First-principles data

Ag2Se3STa2O14 (No. 6)
functional: r2SCAN+D3(BJ)
remark: doubtful
hole mass (harmonic mean over directions): 4.669 m_e

HfGeO4 (P21212)
functional: r2SCAN+rVV10
hole mass (harmonic mean over directions): 1.588 m_e

Zn4Sn4AsP5Sb2 (No. 1)
functional: HLE16
hole mass (harmonic mean over directions): 0.149 m_e

BeZn2SeTe2 (No. 156)
functional: DFT-PBEsol
hole mass (harmonic mean over directions): 0.238 m_e
shear modulus (Hill average): 29.52 GPa
Young's modulus (Hill average): 75.62 GPa
elastic constant C11: 100.9 GPa
elastic constant C12: 36.14 GPa

Bi2Sb2Te3Se3, isolated sheet
functional: DFT-r2SCAN
remark: doubtful
hole mass (harmonic mean over directions): 0.315 m_e

Sr4CaTe5 (I4/mmm)
functional: DFT-r2SCAN
hole mass (harmonic mean over directions): 0.383 m_e

MoSSe (No. 160), isolated sheet, 2L
functional: r2SCAN+D3(BJ)
hole mass (harmonic mean over directions): 0.839 m_e

BiInSb2Se6 (No. 8)
functional: r2SCAN+D3(BJ)
remark: doubtful
hole mass (harmonic mean over directions): 0.567 m_e

Cd4S3Te (No. 8)
functional: r2SCAN+rVV10
remark: doubtful
hole mass (harmonic mean over directions): 0.341 m_e

Al2BP2As (No. 119)
functional: DFT-PBEsol
hole mass (harmonic mean over directions): 0.289 m_e
shear modulus (Hill average): 53.43 GPa
Young's modulus (Hill average): 135.5 GPa
elastic constant C11: 176.1 GPa
elastic constant C12: 36.11 GPa

InSbSe (No. 8)
functional: r2SCAN+rVV10
hole mass (harmonic mean over directions): 0.665 m_e

Be2MgZn5S8 (No. 38)
functional: DFT-r2SCAN
hole mass (harmonic mean over directions): 0.472 m_e
energy of mixing from BeZn3S4 and BeMg3S4 in the I-42m structure: 1.875 meV/atom

GaAl2As2Sb (No. 44)
functional: r2SCAN+D3(BJ)-ATM
hole mass (harmonic mean over directions): 0.214 m_e

In4TeS3 (No. 6)
functional: DFT-PBEsol
hole mass (harmonic mean over directions): 0.377 m_e
shear modulus (Hill average): 19.76 GPa
Young's modulus (Hill average): 49.34 GPa
highest zone-centre vibration of the computed cell: 300.3 cm⁻¹
Poisson's ratio (Hill average): 0.249
longitudinal speed of sound in a polycrystal: 3.243 km/s

Mg2CoBr6 (P-31m)
functional: r2SCAN+rVV10
remark: doubtful
hole mass (harmonic mean over directions): 2.772 m_e

ilmenite-type ZnGeO3
functional: DFT (LDA)
hole mass (harmonic mean over directions): 2.080 m_e

CdMn2Br6 (No. 162), isolated sheet, 1-layer slab
functional: r2SCAN+rVV10
remark: doubtful
hole mass (harmonic mean over directions): 1.003 m_e

AgGaP2SeS5 (P1)
functional: r2SCAN+D3(BJ)
remark: doubtful
hole mass (harmonic mean over directions): 1.078 m_e

NiV2F12 (No. 2), isolated sheet, 2L
functional: rVV10
remark: doubtful
hole mass (harmonic mean over directions): 8.056 m_e

Ag2GeS3 (No. 9)
functional: EV93
hole mass (harmonic mean over directions): 0.668 m_e

Ti3Pt2NiSi3 (No. 44)
functional: DFT-PBEsol
remark: doubtful
hole mass (harmonic mean over directions): 1.390 m_e

Mg2ZnS2Se (No. 36)
functional: r2SCAN+D4
hole mass (harmonic mean over directions): 0.665 m_e

HgSe (No. 62), isolated sheet, 2L
functional: rev-vdW-DF2
hole mass (harmonic mean over directions): 0.193 m_e

YFeF6 (No. 12)
functional: SCAN+rVV10
remark: doubtful
hole mass (harmonic mean over directions): 3.874 m_e

Ge2SnF8 (No. 12)
functional: optB88-vdW
hole mass (harmonic mean over directions): 2.087 m_e

In2Al2PSb3 (Cmm2)
functional: rSCAN
hole mass (harmonic mean over directions): 0.145 m_e

Cu2CoBr4 (I-42m)
functional: DFT-PBEsol
hole mass (harmonic mean over directions): 1.320 m_e
shear modulus (Hill average): 11.83 GPa
Young's modulus (Hill average): 30.64 GPa
elastic constant C11: 34.14 GPa
elastic constant C12: 19.33 GPa
elastic constant C13: 20.97 GPa

Tl2LiAgI2Cl2 (No. 25)
functional: DFT-r2SCAN
hole mass (harmonic mean over directions): 0.528 m_e

RbTlAu2I4 (No. 23)
functional: DFT-PBEsol
remark: doubtful: two programs disagree under PBEsol
hole mass (harmonic mean over directions): 2.167 m_e

Rb2CdFCl3 (No. 71)
functional: DFT (LDA)
hole mass (harmonic mean over directions): 1.122 m_e

HgGaTeI (P3m1), sheet, 2 layers
functional: r2SCAN+rVV10
hole mass (harmonic mean over directions): 3.333 m_e

ZrS2IBr (No. 2)
functional: TM
hole mass (harmonic mean over directions): 2.048 m_e